Simulation summary

We ran DFT (PBEsol) on MoSe3 [Imma] and found that its cell volume per atom is 22.1 Å³ per atom.

When Mn4 Nb1 Ti3 [No. 12] is calculated with r2SCAN+rVV10, the near-Fermi-level density of states (DOS, window half-width ≈ 0.4 eV) is 1.060 states/eV per atom and the energy relative to the Fmmm ordering is 1.592 meV atom⁻¹.

We ran EAM (force field) on Co5 Ta3 [No. 65] (remark: doubtful: it relaxed to a cell whose proportions differ from the given one's by over 8%) and found that its lowest optical-branch frequency at the BZ center (negative for an imaginary mode) is 96.49 cm^-1.

We ran DFT (PBEsol) on Fe3 V1 [No. 221] (remark: doubtful) and found that its stiffness matrix element C12 is 208.7 GPa, its stiffness matrix element C44 is 168.3 GPa, its largest on-site spin moment is 1.074 μ_B, its Poisson's ratio (Voigt–Reuss–Hill average) is 0.309, its longitudinal sound speed in the polycrystalline material is 6.769 km s⁻¹ and its polycrystalline transverse sound velocity is 3.556 km s⁻¹.